{"formula": "Cs3SbAsI9", "sg": "P3m1", "xc": "LAK", "hole mass (harmonic mean over directions) [m_e]": 0.985}
{"formula": "Mg3ICl5", "sg": "P31m", "xc": "rev-vdW-DF2", "remark": "doubtful", "hole mass (harmonic mean over directions) [m_e]": 2.146}
{"formula": "germanium phosphide", "sg": "C2/m", "case": "2D sheet, 2 layers thick", "xc": "PBE+D3(BJ)", "remark": "doubtful: the k-mesh, or the interpolation on it, may be too coarse", "hole mass (harmonic mean over directions) [m_e]": 0.255}
{"formula": "ordered In0.5Ga0.5Se0.5Te0.5", "sg": "R3m", "case": "2D sheet, layer count 1", "xc": "PBE+D3", "hole mass (harmonic mean over directions) [m_e]": 0.202}